Simulation summary

When a nanosheet of Al₂GeI₂ is calculated with DFT-PBE, the electronic density of states near the Fermi level (within about 0.4 eV) is 0.238 states/eV per atom.

We ran PET-MAD-S 1.6 (machine-learned potential) on a neutral F interstitial in Ga5AlP3As3 in Pm (24-atom cell, from the pure elements) and found that its E_f is -2.4 eV.